DFT results

## CaFeBN in P4/nmm
DFT-r2SCAN results
plasma frequency ωp: 2.63 eV
root-mean-square Fermi velocity: 3.41 ×10⁵ m/s
interconnect figure of merit ρλ: 25.8 ×10⁻¹⁶ Ω m²
ωp,min: 2.22 eV
max. plasma freq.: 2.81 eV
best-axis ρλ: 22.0 ×10⁻¹⁶ Ω m²

## ScZr12Zn3 in P4/mmm, No. 123
DFT-r2SCAN results
plasma frequency ωp: 2.50 eV
root-mean-square Fermi velocity: 2.25 ×10⁵ m/s
interconnect figure of merit ρλ: 19.8 ×10⁻¹⁶ Ω m²
ωp,min: 2.28 eV
max. plasma freq.: 2.60 eV
best-axis ρλ: 17.6 ×10⁻¹⁶ Ω m²